{"formula": "chalcopyrite zinc silicon nitride", "xc": "PET-MAD-S 1.6 (machine-learned potential)", "C44 [GPa]": 176.8, "Poisson's ratio νH in the Hill approximation": 0.253, "speed of sound (longitudinal, polycrystalline) [km/s]": 8.626, "transverse acoustic velocity vT in polycrystalline form [km/s]": 4.958, "elastic Debye temperature θD [K]": 755.2}
{"formula": "PdIn2", "sg": "I4/mcm", "xc": "SevenNet-l3i5 (machine-learned potential)", "remark": "without LO-TO splitting", "highest Γ-point phonon frequency [cm⁻¹]": 166}
{"formula": "YCuS2", "sg": "P2/m", "xc": "GW (G0W0@r2SCAN)", "theoretical smallest direct gap [eV]": 2.228}
{"formula": "tetragonal Rh₅Cd", "sg": "P4/mmm, No. 123", "case": "uniaxial [110] strain of +2.4%", "xc": "HSE06", "mean density of states in a window of roughly ±0.2 eV centred on EF [states/eV per atom]": 0.861, "strain energy Es [meV atom⁻¹]": 6.111, "σ (uniaxial, tension positive) [GPa]": 5.763}
{"formula": "tetragonal TaNbWMo", "sg": "I4/mmm, No. 139", "xc": "PBEsol", "volume per atom [Å3/atom]": 16.4}
{"formula": "orthorhombic NbNi₅", "sg": "Cmmm, No. 65", "xc": "HSE03", "volume per atom [Å3/atom]": 11.5}
{"formula": "monoclinic ordered Cs₀.₇₅Rb₁.₂₅Se", "sg": "Pm, No. 6", "xc": "r2SCAN", "electron effective mass [m_0]": 0.30}
{"formula": "orthorhombic MgZn₄S₃Te₂", "sg": "Imm2, No. 44", "case": "uniaxial [100] strain of +2%", "xc": "r2SCAN", "remark": "without LO-TO splitting", "highest Γ-point phonon frequency [cm⁻¹]": 350}